Simulation summary

crystal	symmetry	theory	remark	net magnetization [μ_B/atom]
alpha-cristobalite SiO₂	-	r2SCAN+rVV10	-	0.00
AcRh₂Ge₂	P4/nmm, #129	DFT (r2SCAN)	-	0.00
CdGa39N40	I-4	DFT (r2SCAN)	the magnetic order is undecided	0.01
Zn₁₂Sn₅Si₇N₂₄	P1, #1	r2SCAN+rVV10	-	0.00